Task: estimate the transition-state theory on optB88-vdW//r2SCAN+rVV10 result for MoO2Cl2 adsorbed on a full inhibitor layer of diethyl sulfide (bound by Et2S → C2H5S* + C2H5*; 2.6 per nm²), less one molecule per cell, on bare (110) face of molybdenum (1.54 nm² surface unit cell) (remark: not checked against measurements; the reference layer relaxed to a lower form; with estimated vibrations).
Answer: Arrhenius activation energy for molecular desorption (400 °C) 4.02 eV, log10[k_des,mol (s⁻¹)] at 250 °C -20.6, log10[k_des,mol (s⁻¹)] at 400 °C -11.9 and log10[k_des,mol (s⁻¹)] at 550 °C -6.5

Task: estimate the rev-vdW-DF2//r2SCAN+rVV10 result for bis(2,4-dimethylpentadienyl)ruthenium adsorbed on amorphous WO3, OH coverage 4.1 nm⁻² (native WOx model) (1.46 nm² surface unit cell) (remark: not checked against measurements; one patch of a glass that a learned potential made).
Answer: adsorption energy of the intact molecule, negative when bound -1.02 eV

Q: What does r2SCAN with HSE06 band edges give for an antimony-for-aluminum substitution (SbAl) in CuAu-I AlAs2Ga (ordered alloy) (remark: such peaks were too low in GaN)?
A: The emission peak energy for radiative electron capture in charge state +2 is 0.82 eV.

Q: What does LAK ΔSCF on r2SCAN geometries give for an O atom (neighbours Ga at 1.80 Å (which has 4 O), Zn at 1.94 Å (4 O), In at 2.12 Å (5 O); 2.45 Å from the defect) at interstitial H (charge -1; as H on metal; nearest metals Ga at 1.6 Å, Ga at 2.1 Å, Ga at 3.1 Å, In at 3.2 Å and In at 3.2 Å) in amorphous In-Ga-Zn oxide (In:Ga:Zn = 3:1:1) (remark: not checked against measurements; a learned potential made the glass; usually not the lowest form at this charge; without the cell's charged background, about 0.2 eV higher per unit of positive charge)?
A: The O 1s binding energy relative to the average for oxygen in the defect-free film is -0.50 eV.

Q: What does binary-encounter-Bethe (BEB) theory on Hartree-Fock orbitals with an ωB97M-V threshold give for gaseous Bi(NMe2)3 (name: tris(dimethylamido)bismuth) (remark: not checked against measurements)?
A: The total electron impact ionisation cross-section at 8 eV is 0.292 Å², the total electron impact ionisation cross-section at 10 eV is 1.28 Å², the total electron impact ionisation cross-section at 12 eV is 2.57 Å², the total electron impact ionisation cross-section at 15 eV is 5.10 Å², the total electron impact ionisation cross-section at 20 eV is 11.0 Å² and the total electron impact ionisation cross-section at 30 eV is 19.8 Å².

Q: What does r2SCAN ΔSCF on r2SCAN+rVV10 geometries give for a C atom (bonded to H, 2 C and Mg; one of 5 alike) of intact adsorbed MgCp2 on hydroxylated α-Al2O3(0001), with 15.3 bridging OH per nm² (coverage 0.73 per nm²) (remark: its lab check passed, but had no case like this; partly dissociated, with a bond stretched by over 18%)?
A: The carbon 1s ionisation energy referred to the adsorbate-free surface's vacuum level after calibration against a single measured line is 287.80 eV.

Task: estimate the optB88-vdW//rev-vdW-DF2 result for CH2CNC* → CHCNC* + H* on Ru(10-15) (remark: the same calculation in rev-vdW-DF2 missed its lab check).
Answer: forward activation barrier from the adsorbed reactant 0.95 eV

Q: What does ωB97M-V//r2SCAN+rVV10 give for clean GaN(10-10) with adsorbed OH (molecularly adsorbed at 1.01 per nm²) (remark: not checked against measurements)?
A: The adsorption energy, defined as E(adsorbate/surface) − E(surface) − E(free adsorbate) is -2.78 eV.

Q: What does LAK on r2SCAN geometries give for an O atom (bonded to 3 In and 1 Zn; 2.85 Å from the defect) at interstitial H (charge +1; as a hydroxyl; nearest metals In at 2.4 Å, In at 2.6 Å, Zn at 2.8 Å, Zn at 2.8 Å and Ga at 2.8 Å) in InGaZnO4 (amorphous, quench rate = 270 K/ps) (remark: such values missed their lab check; a learned potential made the glass)?
A: The ¹⁷O C_Q is 3.49 MHz.

Q: What does DFT-r2SCAN give for magnesium diffusing interstitially in rutile germanium(IV) oxide (path: the lowest for long-range travel along one line, charge +2) (remark: not checked against measurements)?
A: The E_m(ΔV/V_0 = -1.5%, hydrostatic strain) is 0.435 eV, the E_m(ΔV/V_0 = +1.5%, hydrostatic strain) is 0.373 eV, the diffusion barrier at -2% equibiaxial strain in the (001) plane is 0.493 eV, the diffusion barrier at +2% equibiaxial strain in the (001) plane is 0.323 eV, the lowest migration barrier over all orientations with uniaxial stress along [100] giving -1% strain is 0.499 eV and the lowest migration barrier over all orientations with uniaxial stress along [100] giving +1% strain is 0.474 eV.

Task: estimate the RPBE//rev-vdW-DF2 result for surface decomposition of SiBr3N(CH3)2* to SiBr2N(CH3)2* + Br* on the Si termination of TaSi2(10-12) (remark: the reactant is unbound in this method, so this means little).
Answer: forward activation barrier from the adsorbed reactant 0.73 eV

Q: What does DFT-PBEsol give for the band of the antisymmetric C-H stretch of CH2 bonded to C and N (2 modes per cell) at the reacting site after the step Ge-H* + Hf(NEtMe)4 → Ge-Hf(NEtMe)3* + HNEtMe on Ge(100)-(2×1), with one H on each dimer atom (1.3 nm² cell) (remark: the product may have lower forms)?
A: The mean bond length ⟨r⟩ of the stretching bonds is 1.114 angstrom.

Q: What does HSE06 on r2SCAN geometries give for an In atom (neighbours O at 2.10, 2.12, 2.18, 2.24, 2.26 and 2.44 Å; nearest metal Ga at 3.06 Å; 4.8 Å from the defect) at an O vacancy holding one H (charge 0; as H on metal; the missing O was bonded to 1 In and 2 Ga; nearest metals In at 1.6 Å, Ga at 2.0 Å, Ga at 2.7 Å, Ga at 3.5 Å and In at 3.7 Å) in amorphous ternary oxide containing indium and gallium in a mole ratio of 1 to 1 (remark: a learned potential made the glass; this form is never the stable one in HSE06)?
A: The s-orbital spin population in the atom's PAW sphere is 0.002 electrons, the p component of the local spin magnetization in the PAW sphere is 0.001 electrons and the net spin of d character in the atom's projector augmented-wave sphere is 0.001 electrons.

Task: estimate the LAK on r2SCAN geometries result for a Ga atom (neighbours O at 1.87, 1.89 and 1.89 Å; nearest metal Zn at 3.07 Å; 1.91 Å from the defect) with the most spin in its sphere at an O vacancy holding one H (charge 0; as H on metal; the missing O was bonded to 2 Ga and 1 Zn; nearest metals Ga at 1.9 Å, Ga at 1.9 Å, Zn at 2.0 Å, Ga at 3.6 Å and Ga at 3.6 Å) in amorphous ternary oxide containing gallium and zinc in a mole ratio of 1 to 1 (remark: a learned potential made the glass; it may ionize in a larger cell; this form is never the stable one in HSE06).
Answer: s-orbital spin population in the atom's PAW sphere 0.182 electrons, p component of the local spin magnetization in the PAW sphere 0.109 electrons and net spin of d character in the atom's projector augmented-wave sphere -0.001 electrons

Q: What does DFT-HSE06 give for complex of Cr_Mo and a nearby H adatom in unsupported monolayer 2H-MoS2 (remark: such values missed their lab check)?
A: The (+/0) CTL above the VBM is 0.36 eV, the (+/0) CTL below the CBM is 1.86 eV, the defect level ε(+1/0) with respect to the vacuum level is -6.01 eV, the (0/−) CTL above the VBM is 1.74 eV, the (0/−) CTL below the CBM is 0.48 eV and the defect level ε(0/-1) with respect to the vacuum level is -4.63 eV.

Task: estimate the r2SCAN ΔSCF on r2SCAN+rVV10 geometries result for a C atom (in C7H11HfO2; bonded to H, 2 C and Hf; one of 4 alike) of the adsorbed product of the step O-Hf(MeCp)2(OMe)* + H2O → O-Hf(MeCp)(OH)(OMe)* + MeCpH (earlier: Hf(MeCp)2Me(OMe) binds at O-H and loses Me as CH4) on (101) face of alpha-cristobalite SiO2 carrying 4.9 hydroxyls per square nanometre as single silanols (adsorbed at an areal density of 0.61/nm²) (remark: not checked against measurements; the product may have lower forms).
Answer: core-level C 1s binding-energy shift (relative to C bonded to H, 2 C and Hf in gaseous Hf(MeCp)2Me(OMe), 1.42, 1.42 and 2.50 Å from its heavy neighbours) 0.64 eV, initial-state part of the C 1s shift (relative to C bonded to H, 2 C and Hf in gaseous Hf(MeCp)2Me(OMe), 1.42, 1.42 and 2.50 Å from its heavy neighbours) 0.99 eV and final-state (screening) part of the C 1s shift (relative to C bonded to H, 2 C and Hf in gaseous Hf(MeCp)2Me(OMe), 1.42, 1.42 and 2.50 Å from its heavy neighbours) -0.35 eV

Task: estimate the RPA@PBEsol//r2SCAN+rVV10 result for acetylacetone (enol) adsorbed on Si(111), with one H on each top Si atom (molecularly adsorbed at 0.87 per nm²) (remark: not checked against measurements; at best metastable, as a reacted form is lower in r2SCAN+rVV10).
Answer: adsorption energy, defined as E(adsorbate/surface) − E(surface) − E(free adsorbate) -0.28 eV

Q: What does RPBE + a Boltzmann size-effect model give for Heusler Cu2InSc (Fm-3m) (single-crystalline, specularity parameter p = 0, average over crystal orientations) (remark: not checked against measurements; its bulk resistivity comes from a calculation that missed its lab check)?
A: The line resistivity at 295 K (5 nm CD, aspect ratio 1) is 43.6 micro-ohm cm, the line resistivity at 295 K (10 nm CD, aspect ratio 1) is 29.4 micro-ohm cm, the line resistivity at 295 K (20 nm CD, aspect ratio 1) is 22.2 micro-ohm cm and the line resistivity at 295 K (50 nm CD, aspect ratio 1) is 18.1 micro-ohm cm.

Q: What does ωB97M-V//ωB97X-D3(BJ) give for the unimolecular decomposition SnH2Br2⁻ → Br + SnH2Br⁻ in vacuum (remark: not checked against measurements)?
A: The dissociation energy D_0 is 2.21 eV.

Q: What does CCSD(T)//ωB97X-D3(BJ) give for the ligand redistribution ZrCl4(g) + SiH2Cl2(g) → ZrHCl3(g) + SiHCl3(g) (remark: not checked against measurements; the saddle lies below the separated products; a lower saddle may exist; its basis overbinds saddles with such heavy atoms, so the barrier is probably too low)?
A: The 298 K activation enthalpy for the singlet channel measured from the separated-reactant asymptote is 98.6 kJ mol⁻¹.

Q: What does DFT (LDA) give for Ruddlesden-Popper Sr2TiO4 with 2 Al for Ti and 1 O vacancy in 4 formula units (lowest arrangement found, stress-free, space group Cmmm, the ideal Ruddlesden-Popper cell's axes a ≤ b, single domain at 0 K and fixed strain) (remark: the same calculation in r2SCAN+rVV10 missed its lab check)?
A: The avg. static dielectric constant κ is 30.4, the total (electronic + ionic) dielectric constant along a is 39.0, the zero-frequency dielectric constant for E ∥ b is 38.9 and the c-axis static κ is 13.3.

Q: What does transition-state theory on r2SCAN+rVV10 give for one He atom in Ga2O3 with an amorphous structure (at the migration bottleneck of one glass model, inside a ring with 4 Ga and 4 O members, centred 1.59 Å from the nearest atom before gas insertion, tightest contact 2.06 Å from guest He to host O) (remark: not checked against measurements; a learned potential made the glass; uncertain by an order of magnitude or more; a real film may be far more permeable)?
A: The decimal logarithm of the permeability P (mol m⁻¹ s⁻¹ Pa⁻¹) of that simulation cell in the dilute-gas limit at 25 °C is -37.7, the decimal logarithm of the permeability P (mol m⁻¹ s⁻¹ Pa⁻¹) of that simulation cell in the dilute-gas limit at 200 °C is -28.7 and the decimal logarithm of the permeability P (mol m⁻¹ s⁻¹ Pa⁻¹) of that simulation cell in the dilute-gas limit at 400 °C is -24.2.

Task: estimate the HSE06 on r2SCAN geometries result for an O atom (neighbours In at 2.12 Å (which has 6 O), In at 2.19 Å (6 O), In at 2.22 Å (6 O), In at 2.30 Å (6 O); 2.67 Å from the defect) at interstitial H (charge -1; as H on metal; nearest metals In at 1.8 Å, In at 2.0 Å, In at 2.2 Å, In at 3.0 Å and In at 3.4 Å) in glassy In2O3 (remark: such values missed their lab check; a learned potential made the glass; usually not the lowest form at this charge; includes a lasting rearrangement of the glass).
Answer: ¹⁷O C_Q 2.76 MHz and asymmetry parameter η of the electric field gradient tensor 0.59

Q: What does optB88-vdW//rev-vdW-DF2 give for SiCl2 adspecies on the Si termination of NiSi2(111) (remark: the same calculation in rev-vdW-DF2 missed its lab check)?
A: The energy of adsorption (negative = exothermic) is -1.78 eV and the ΔE_form with HCl, SiH4 and H2 gases as the energy reference is -2.03 eV.

Task: estimate the ωB97M-V/SMD//B3LYP-D4 result for the reaction in which HO2⁻ in water oxidizes the silicon–silicon bond of the Si model cluster SiF3-SiH3 (1 M etchant, +3 explicit H2O, multi-step oxidation) (remark: this method missed its lab check; the change with temperature is unreliable).
Answer: ΔG‡ at 80 °C (maximum rise in G from the reactants or any prior minimum) 68.2 kJ mol⁻¹ and log10 of the per-bond transition state theory rate in s⁻¹ at 80 °C in 1 M etchant 2.8

Task: estimate the r2SCAN+rVV10 result for the reaction Si-C + NH3 → Si-NH2 + H-C of one molecule with one Si-C bond in hydrogenated amorphous silicon carbonitride (SiCN:H) with 39% H (modelled as Si36N22C28H54) (at one 1.89 Å bond picked for a low product, with the attacked Si bonded to 1 H, 1 N and 2 C, and the leaving C to 1 H and 3 Si at angles of 90°, 110° and 146° to the bond, at the transition state) (remark: the glass is a bond-switching model).
Answer: d(Si–C) between the attacked and leaving atoms 2.60 angstrom, interatomic distance from the attacked Si center to the N of the reacting molecule 1.92 angstrom, distance d(N–H) between the molecule's N and the H being transferred 1.03 angstrom and internuclear distance r from the migrating H to the leaving-group C 2.15 angstrom

Task: estimate the r2SCAN with HSE06 band edges result for silicon in an interstitial position (Si_i) in zinc-blende gallium monophosphide (remark: a lower state may be missing; the guest may have taken a host atom's site).
Answer: no-phonon line energy for electron trapping by the defect in charge state +1 1.36 eV and Franck–Condon relaxation energy on electron trapping by the +1 charge state 1.15 eV

Task: estimate the ωB97M-V//ωB97X-D3(BJ) result for the gas-phase dissociative ionization e⁻ + Ir(hfac)(C2H4) → Ir(C2H4) + hfac⁺ (rearranged) + 2 e⁻ (hfac: hexafluoroacetylacetonato) (remark: not checked against measurements).
Answer: 0 K thermochemical threshold energy 13.90 eV

Task: estimate the TASK on r2SCAN geometries result for InGaZnO4 (R3m) with Sr on 25% of the Zn sites (3.1×10²¹ cm⁻³) (crystal with Ga and Zn in separate layers, periodic array of neutral dopants, at the undoped r2SCAN lattice, no spin-orbit coupling) (remark: not checked against measurements).
Answer: VBM shift upon doping, with host-core alignment -0.292 eV, band-unfolding weight of the VBM state 74 %, Sr share of the VB edge 1.9 %, doping-induced conduction band edge shift (aligned at the host cores) 0.177 eV, spectral weight P_Km(k) of the conduction band edge state 90 % and percentage contribution of strontium to the conduction band minimum (CBM) 1.0 %

Task: estimate the PBEsol on rescaled r2SCAN geometries result for a free-standing 1.28 nm diameter [110] nanowire of cubic aluminium (Al) (Fm-3m) (23-atom repeat unit) (remark: this method missed its lab check on elements' work functions).
Answer: Φ 4.16 eV

Task: estimate the DFT-r2SCAN result for a zinc-for-molybdenum substitution (ZnMo) in tetragonal moly disilicide (MoSi2) (I4/mmm).
Answer: net Bader charge of zinc 0.32 e, local magnetic moment on Zn 0.0 Bohr magnetons, relaxation volume 3.1 Å³, shortest zinc-silicon distance 2.66 angstrom and shortest zinc-molybdenum distance 3.19 angstrom

Task: estimate the HSE06+rVV10 on r2SCAN+rVV10 geometries result for one Re atom on a perfect, vacancy-free 1T-ZrS2 ML sheet (freestanding) (remark: not checked against measurements).
Answer: penetration barrier through the sheet from the landing site 1.77 eV